DFT results

- TaSF2 (P4/mmm, tetragonal), biaxial ε_∥ = -1%, (001) plane: PET-MAD-S 1.6 (machine-learned potential) V/N 19.0 Å³ per atom